{"compound": "tetragonal CrPd12Zn3", "space_group": "P4/mmm", "method": "DFT (PBEsol)", "vt (polycrystal) [km s⁻¹]": 2.216, "Debye temperature from elastic constants [K]": 307.2}
{"compound": "monoclinic Ti3V2N4", "space_group": "C2/m", "system": "P = 4 GPa", "method": "HSE06 hybrid DFT", "volume [Å³ per atom]": 9.6}
{"compound": "wurtzite-stannite Cu2ZnGeS4", "space_group": "Pmn21", "method": "MACE-MPA-0+D3(BJ) (machine-learned potential)", "volume [Å³ per atom]": 18.4}
{"compound": "H4CuO2Cl2", "space_group": "Pmna", "method": "HSE06+D3(BJ)", "magnetic moment [μ_B/atom]": 0.11}
{"compound": "tetragonal RbKCu2C4", "space_group": "P-4m2", "method": "HSE06 hybrid DFT", "volume [Å³ per atom]": 24.8}
{"compound": "tetragonal ZnIn8", "space_group": "I4/mmm", "system": "P = 2 GPa", "method": "r2SCAN meta-GGA", "density of states N(E) averaged over approximately EF ± 0.2 eV [states/eV per atom]": 0.397}
{"compound": "monoclinic Cu2InAlO4", "space_group": "P2/m", "system": "P = 1.5 GPa", "method": "mBJ", "remark": "doubtful", "directional harmonic mean hole mass ⟨1/mh*⟩⁻¹ [m₀]": 1.364}
{"compound": "monoclinic RhNiSi3Ge", "space_group": "P2/m", "method": "DFT-LDA", "remark": "doubtful: it includes the strain energy of another functional's geometry", "energy difference ΔE with respect to the Pm ordered configuration [meV per atom]": 13.15}